First-principles data

According to DFT (r2SCAN), monoclinic Ba2Cu3NaS5 (C2/m) has a frequency of the softest of the zone-centre optic and cell-doubling modes calculated with r2SCAN of 27 1/cm.

According to DFT (r2SCAN), BaS8 (P2/c) has a frequency of the softest of the zone-centre optic and cell-doubling modes calculated with r2SCAN of 14 1/cm.